{"compound": "Al4 Ca1", "space_group": "I4/mmm", "method": "RPBE + defect scattering theory", "remark": "not checked against measurements", "residual resistivity per at.% of excess Al (dilute limit, with Ca vacancy as the compensating defect) [μΩ cm]": 6.31}
{"compound": "gas-phase dissociative ionization e⁻ + Pd(acac)2 → Pd(acac) + acac⁺ (rearranged) + 2 e⁻", "system": "acac: acetylacetonato", "method": "PBE0-D3(BJ)//ωB97X-D3(BJ)", "remark": "not checked against measurements", "thermochemical threshold energy at 0 K [eV]": 11.81}
{"compound": "clean RuAl(110)", "system": "surface Al atom (bonded to 6 Ru and 4 Al, and to Cl of the adsorbate; level with the adsorbate-free surface's top heavy atom) beside reacted BCl3 (split into BCl2 (on Ru) and Cl (on Al and Ru)), θ = 1.00 nm⁻²", "method": "PBEsol ΔSCF on r2SCAN+rVV10 geometries", "remark": "its lab check passed, but had no case like this; its calibration, in a metal, may not carry over; other products may be lower", "core-level Al 2p3/2 binding energy (from the Fermi level, calibrated to one measured line) [eV]": 72.57}
{"compound": "Ni1 Si1", "space_group": "Pnma", "system": "MnP structure with b < a < c, under uniaxial tensile stress in the [010] direction", "method": "r²SCAN", "remark": "not well converged with the k-mesh, so an early peak may not be real", "true tensile stress (at 18.8% tensile strain) [GPa]": 14.2, "true tensile stress (at 20% tensile strain) [GPa]": 14.0}
{"compound": "reaction Ru(Cp)* + O* → Ru* + cyclo[CH(O)CHCHCHCH]* on Ru(10-11)", "method": "optB88-vdW//rev-vdW-DF2", "remark": "the same calculation in rev-vdW-DF2 missed its lab check; the path may rise further; a lower path, on which other bonds change too, may exist; only an estimate, as no saddle converged", "activation barrier from the separately adsorbed reactants [eV]": 2.60}
{"compound": "a free-standing (11-20) film of 10 cation layers cut from wurtzite (P63mc) GaN", "system": "with 3 HF taken up on each face per 29 Å² cell", "method": "LDA on r2SCAN+rVV10 geometries", "remark": "not checked against measurements", "surface energy (mean of both faces, relative to the crystal and free HF at 0 K) [J/m2]": -1.47, "energy relative to the bulk wurtzite (P63mc) phase and free HF at 0 K [meV per cation]": -262.5, "energy change from the bare film (per HF taken up, negative if favorable) [eV]": -2.090}
{"compound": "Sb–Xe pair (neutral atoms, isolated)", "system": "most stable electronic state found within the spin-unrestricted approach", "method": "scalar-relativistic r2SCAN", "net number of unpaired spins (1.4 Å apart)": 1, "net number of unpaired spins (1.5 Å apart)": 1, "net number of unpaired spins (1.6 Å apart)": 1, "net number of unpaired spins (1.8 Å apart)": 1, "net number of unpaired spins (2 Å apart)": 1, "net number of unpaired spins (2.2 Å apart)": 1}
{"compound": "gas-phase dissociation ZrCpMe3⁻ → ZrMe3⁻ + Cp", "method": "ωB97M-V//ωB97X-D3(BJ)", "remark": "not checked against measurements", "dissociation energy at 0 K [eV]": 4.14}
{"compound": "HCOOH(a) → CHOH(a) + O(a) on the Rh(111) facet", "method": "r2SCAN+rVV10//rev-vdW-DF2", "remark": "not checked against measurements; the slab's lower magnetic state isn't used", "reaction energy (each species adsorbed separately) [eV]": 0.12}
{"compound": "gaseous Lu(OH)3⁻", "system": "doublet, anion of: trihydroxolutetium", "method": "ωB97X-D3(BJ)", "Lu-O distance (center to ligand) [Å]": 2.042, "O-Lu-O angle [degrees]": 111}
{"compound": "Cl-covered Ni(111) at a coverage of 9.6 Cl atoms/nm², starting from the clean surface", "system": "removal of one surface atom as NiCl2(g), 0.62 nm² supercell", "method": "RPBE//r2SCAN+rVV10", "remark": "not checked against measurements; an upper bound; its electronic state is in doubt", "removal energy (at the easiest site found, with any ligands taken from the surface) [eV]": -0.70}
{"compound": "adsorbate-free Si(100) with tilted dimers in a p(2×2) arrangement", "system": "band of the umbrella of CH3 bonded to Si (3 modes per cell) at the reacting site after the step SiMe3Cl → SiMe3* + Cl*, 1.2 nm² surface cell", "method": "r2SCAN+rVV10", "remark": "not checked against measurements; this method's intensities are noisy on Si and Ge, and weak ones by twofold or more; the product may have lower forms", "infrared intensity (per cell, field normal to the surface) [km/mol]": 7.2}
{"compound": "(100) germanium with a 2×1 dimer reconstruction and every dimer atom singly H-terminated", "system": "etch step (*Ge)2(*GeH)GeF + HF(g) → (*Ge)2GeF2 + *GeH2 (HF breaking the Ge-Ge dimer bond), cell area 1.28 nm²", "method": "RPBE//r2SCAN+rVV10", "remark": "r2SCAN+rVV10 missed its lab check on barriers", "activation barrier (from the adsorbed state) [eV]": 1.35, "transition-state energy (relative to the separated reactants) [eV]": 1.16, "reverse barrier [eV]": 1.33}
{"compound": "gaseous WO2(NEtMe)2⁺", "system": "doublet, cation of: bis(ethylmethylamido)dioxotungsten", "method": "ωB97X-D3(BJ)", "O-W-O angle [degrees]": 112}
{"compound": "a-InAlO_x (In:Al = 2:1)", "method": "r²SCAN", "remark": "a learned potential made the glass; not checked against measurements", "mean Bader charge of In [e]": 1.95, "mean Bader charge of Al [e]": 2.58, "mean Bader charge of O [e]": -1.44}
{"compound": "pristine (111) facet of Au", "system": "ordered monolayer of the thiol C7H8S (R-SH → RS* + ½ H2, R = benzyl), 3.92 molecules per square nanometre, with 2 in the computational cell", "method": "optB88-vdW on rev-vdW-DF2 geometries", "remark": "not checked against measurements; noisy by about 0.05 eV; without the herringbone reconstruction", "work function of the uncoated surface [eV]": 5.51}
{"compound": "Si1 Ta2", "space_group": "I4/mcm", "method": "RPBE + defect scattering theory", "remark": "not checked against measurements; this defect holds the excess only below a site fraction of about 2e-05 at 400 °C; spin-orbit coupling would change it", "residual resistivity per at.% of excess Ta (dilute limit, with Si vacancy as the compensating defect) [μΩ cm]": 44.6}
{"compound": "gas-phase ion-pair formation e⁻ + YMe2(OH) → YMe2⁺ + OH⁻ + e⁻", "method": "B2GP-PLYP-D3(BJ)//ωB97X-D3(BJ)", "remark": "not checked against measurements", "thermochemical threshold energy at 0 K [eV]": 9.43}
{"compound": "Pca2_1 HfO2 (001) slab in vacuum (2 cation layers)", "system": "[001] polar axis, 1×2 in-plane cell, O²⁻ excess on the positive side and deficit on the negative side of 1 each per 52 Å² cell, sides defined by the as-cut polarization", "method": "r2SCAN on r2SCAN+rVV10 geometries", "remark": "not checked against measurements", "energy of the crystal that it was cut from relative to the bulk monoclinic (P21/c) phase [meV per cation]": 61.7}
{"compound": "gas-phase protolysis Pt(acac)2 + HI → Pt(acac)I + Hacac", "system": "Hacac: acetylacetone (enol), acac: acetylacetonate", "method": "ωB97X-D3(BJ)", "activation entropy at 298 K and 1 bar (from separated reactants, singlet path) [J/(mol K)]": -139.3, "zero-point contribution to the activation enthalpy (from separated reactants, singlet path) [kJ/mol]": 11.9}
{"compound": "a-InGaZnO (In:Ga:Zn = 5:1:3)", "system": "O atom (bonded to 4 In; 2.73 Å from the defect) at interstitial H (charge -1; as a hydroxyl; nearest metals Zn at 2.4 Å, Ga at 2.5 Å, In at 2.6 Å, In at 2.7 Å and In at 2.8 Å)", "method": "HSE06 on r2SCAN geometries", "remark": "such values missed their lab check; a learned potential made the glass; metals trap two of the electrons, and in HSE06 such forms are almost never as stable as charge +1", "quadrupole coupling C_Q of ¹⁷O [MHz]": -2.53}
{"compound": "Σ9 [1-10] ATGB with (11 11 -1) and (-1-11) boundary planes in Ir (fcc)", "method": "RPBE", "remark": "not checked against measurements", "work of separation [J/m²]": 3.42}
{"compound": "low-density a-InGaZnO4 model with ρ = 5.53 g·cm⁻³", "system": "O atom (bonded to 1 In and 2 Ga; 2.93 Å from the defect) at an O vacancy (charge +2; the missing O was bonded to 3 In; nearest metals In at 2.3 Å, In at 2.4 Å, In at 3.0 Å, Ga at 3.5 Å and In at 3.6 Å)", "method": "LAK on r2SCAN geometries", "remark": "such values missed their lab check; a learned potential made the glass; includes a lasting rearrangement of the glass", "quadrupole coupling C_Q of ¹⁷O [MHz]": 4.34}
{"compound": "a-Ga-Zn-O (cation ratio Ga:Zn = 2:1)", "system": "Ga atom (bonded to 4 O at 1.85 to 1.87 Å), undefected host, quenched structure no. 2", "method": "LAK on r2SCAN geometries", "remark": "such values missed their lab check; a learned potential made the glass", "quadrupole coupling C_Q of ⁷¹Ga [MHz]": 12.7}